- Bi1 Ge1 Sb1 Te4 in P2: HISS (remark: doubtful) calculated widest gap near the Fermi level 0.435 eV, calculated gap between filled and empty levels 0.435 eV; vs measured: Bi1 Ge1 Sb1 Te4 (trigonal, R-3m): band gap 0.2 eV